Calculated properties

A Ru atom (in C7H5O2Ru; bonded to 7 C, and to O of the surface) of the adsorbed product of the step O-H* + RuCpEt(CO)2 → O-Ru(C5H5)(CO)2* + C2H6 on α-cristobalite SiO₂(101) with 4.9 Q³ silanols/nm² (at a coverage of 0.61/nm²) was studied in r²SCAN ΔSCF on r²SCAN+rVV10 geometries (remark: not checked against measurements; the product may have lower forms; less sure for a transition metal in a compound), where its core-level Ru 3d5/2 binding-energy shift (relative to Ru bonded to 8 C in gaseous RuCpEt(CO)2) equals 1.18 eV, its initial-state part of the Ru 3d5/2 shift (relative to Ru bonded to 8 C in gaseous RuCpEt(CO)2) equals 1.77 eV and its final-state (screening) part of the Ru 3d5/2 shift (relative to Ru bonded to 8 C in gaseous RuCpEt(CO)2) equals -0.59 eV. The band of the wag of SiH2 bonded to C and Ge (mixed with the rock of CH3 bonded to Si; one mode per cell) at the reacting site after the step SiH3CH3(g) → SiH2CH3* + H* (at neighbouring atoms of two dimers in one row (bare Ge and bare Ge)) on clean Si(001)-2×1 (2.4 nm² cell) was studied in rev-vdW-DF2 (remark: the product may have lower forms), where its harmonic frequency equals 645 cm-1.